Calculated properties

rev-vdW-DF2//r²SCAN+rVV10 run on Sr(C5Me5)2 adsorbed on α-cristobalite SiO2(101) with 4.9 single silanols per nm², coverage 0.61 per nm², reacted: split into SrC10H15 (on O) and C10H16 (with H from the surface, unbound), 5 Sr-C bonds opened (remark: the same calculation in r2SCAN+rVV10 missed its lab check; other products may be lower) finished: reactive chemisorption energy, gas-phase reference (negative = exothermic) = -2.20 eV
r²SCAN+rVV10 run on tBuNH2 adsorbed on Si(100)-(2×1), with one Cl on each dimer atom, coverage 0.85 per nm², reacted: its N on 1 Si, Cl came loose from the slab, and in the surface 1 Si-Cl bond opened (remark: not checked against measurements; other products may be lower) finished: reactive chemisorption energy, gas-phase reference (negative = exothermic) = -0.34 eV